| crystal | case | method | remark | ³¹P Fermi contact hyperfine constant [MHz] | ³¹P anisotropic hyperfine coupling constant b (A∥ = a + 2b) [MHz] |
|---|---|---|---|---|---|
| zinc-blende gallium monophosphide | gallium vacancy adjacent to hydrogen in an interstitial position, charge 0, spin 1, about C3v symmetry, nucleus: P with 3 Ga at 2.34 to 2.36 Å, with the most spin, mean of 3 alike | r²SCAN on HSE06 geometries | the isotropic part lacks core polarization | 219 | 67.9 |